First-principles data

a-InGaZnO₄ cooled at a rate of 270 × 10¹² K/s, O atom (of those within 4 Å) whose 1s level changes most at an O vacancy holding one H (charge +1) by r2SCAN (remark: such values missed their lab check; a learned potential made the glass; some sites include a lasting rearrangement of the glass) → 24-site mean of the magnitude of C_Q = eQV_zz/h for O-17 3.95 MHz, smallest magnitude of C_Q = e²qQ/h for ¹⁷O among 24 sites 0.87 MHz, highest absolute value of C_Q(¹⁷O) across 24 sites 6.82 MHz, ¹⁷O C_Q magnitude std. dev. (1σ, 24 sites) 1.65 MHz, average magnitude of C_Q = e²qQ/h for ¹⁷O over the 3 sites with a bonding environment of 1 Ga and 2 Zn 3.84 MHz, average magnitude of C_Q = e²qQ/h for ¹⁷O over the 3 sites with a bonding environment of 2 In and 1 Ga 5.79 MHz